| crystal | space group | functional | shear modulus of elasticity [GPa] | Young modulus [GPa] |
|---|---|---|---|---|
| ZnIn2SnP4 | I-42m | r2SCAN+rVV10 | 38 | 97 |